WNi3 in P63/mmc; r²SCAN-L; density of states within about 0.2 eV of the Fermi level: 0.993 states/eV per atom
mercury aluminum lead bromide (HgAl2PbBr4) in C2/m, at the lattice parameters of HgTl2PbBr4; BEEF-vdW; density of states within about 0.2 eV of the Fermi level: 0.177 states/eV per atom
intermetallic Hf6PtAl2 in P-62m, -2% equibiaxial strain in (11-20); PBEsol; density of states within about 0.2 eV of the Fermi level: 0.836 states/eV per atom; energy relative to the unstrained cell: 11.41 meV/atom; mean in-plane stress, positive in tension: -4.728 GPa
NbSi2C3 in I-4m2; AM05; density of states within about 0.2 eV of the Fermi level: 0.441 states/eV per atom